r2SCAN run on ZrO2(001) surface (P4_2/nmc, #137), tetragonal structure, 15.7 Å slab, cut between atomic planes 0.56 Å apart, with O outermost on both sides, reconstructed in a cell of 3.60 × 7.20 Å (remark: on a k-mesh that may miss the band edges) finished: theoretical slab bandgap with surface states = 4.23 eV